With optB86b-vdW on r2SCAN geometries, we obtain for Si in solid solution in zirconium carbide [Fm-3m] (chemical potentials bounded by the elemental phases or spontaneous vacancy formation, competing compounds not considered) (remark: the same calculation in r2SCAN missed its lab check) an equilibrium activation energy Q for diffusion via C vacancies in the Zr-rich limit, measured from its lowest-energy site of 2.54 eV and an equilibrium activation energy Q for diffusion via C vacancies in the C-rich limit, measured from its lowest-energy site of 3.73 eV.